{"formula": "Cd2Hg2MgZn5Se10", "sg": "Pm", "xc": "HSE06", "remark": "doubtful: it includes the strain energy of another functional's geometry", "energy of mixing from CdHgZn3Se5 and CdHgMg3Se5 in the R3m structure [meV/atom]": 2.616}